Simulation summary

With hybrid DFT (HSE06), we obtain for migration of the Hf interstitial in fluorite CaF₂ (path: the lowest for long-range travel, charge +2) (remark: a rival form or path lies close; the supercell may bias an open shell's anisotropy; not checked against measurements) a dE_m/dε for in-plane biaxial strain, (001) plane (ε > 0 in tension, min. over orientations) of -161 meV/%, a maximum ∂Em/∂ε_biax over orientations, (001) plane, tensile strain positive of -66 meV/%, a (∂Em/∂ε)_min over orientations, uniaxial stress along [110], tension positive of -106 meV/% and a largest (most positive) strain coefficient of the migration energy among orientations, under uniaxial tension along [110] of 71 meV/%.